Cu3Sr2O5 in Cmmm, No. 65, T = 300 K
functional: r2SCAN meta-GGA
median speed of heat-carrying phonons along the highest-κ direction: 2.6 km/s
τ_median of heat carriers along the axis of largest κ: 4.9 ps

MnAsSe4 in C2/m, No. 12, T = 600 K
functional: r2SCAN+rVV10
median speed of heat-carrying phonons along the highest-κ direction: 2.1 km/s
τ_median of heat carriers along the axis of largest κ: 7.6 ps

r-boron nitride, T = 600 K
functional: r2SCAN+rVV10
median speed of the phonons responsible for heat conduction along the hardest heat-flow direction: 3.6 km/s
median lifetime of heat-carrying phonons along the direction of lowest thermal conductivity: 6.8 ps

CrY3S6 in Pnnm, No. 58, T = 300 K
functional: r2SCAN meta-GGA
median speed of heat-carrying phonons along the highest-κ direction: 2.2 km/s
τ_median of heat carriers along the axis of largest κ: 5.1 ps